AgCuScSe3 in Cmcm by r²SCAN+rVV10 => C_abs/V of a small sphere in water (400–700 nm) 9.4 μm²/μm³, C_abs/V of a small sphere in water (700–1350 nm) 13 μm²/μm³
Pt7Zn in Fm-3m by r2SCAN meta-GGA => C_abs/V of a small sphere in water (400–700 nm) 16 μm²/μm³, C_abs/V of a small sphere in water (700–1350 nm) 2.0 μm²/μm³
Sc4C2BiAs in P-6m2 by r2SCAN meta-GGA => C_abs/V of a small sphere in water (400–700 nm) 18 μm²/μm³, C_abs/V of a small sphere in water (700–1350 nm) 7.3 μm²/μm³
Au3Cd5 in I4/mcm by r2SCAN meta-GGA => C_abs/V of a small sphere in water (400–700 nm) 8.6 μm²/μm³, C_abs/V of a small sphere in water (700–1350 nm) 1.8 μm²/μm³
NiPt2Zn8 in Immm by r2SCAN meta-GGA => C_abs/V of a small sphere in water (400–700 nm) 18 μm²/μm³, C_abs/V of a small sphere in water (700–1350 nm) 3.6 μm²/μm³
Mg3Al11 in Immm by r2SCAN meta-GGA => C_abs/V of a small sphere in water (400–700 nm) 4.4 μm²/μm³, C_abs/V of a small sphere in water (700–1350 nm) 1.6 μm²/μm³
MgCu8In3 in R3m by r2SCAN meta-GGA => C_abs/V of a small sphere in water (400–700 nm) 13 μm²/μm³, C_abs/V of a small sphere in water (700–1350 nm) 4.9 μm²/μm³
CaPdAgZn in R3m by r2SCAN meta-GGA => C_abs/V of a small sphere in water (400–700 nm) 34 μm²/μm³, C_abs/V of a small sphere in water (700–1350 nm) 6.9 μm²/μm³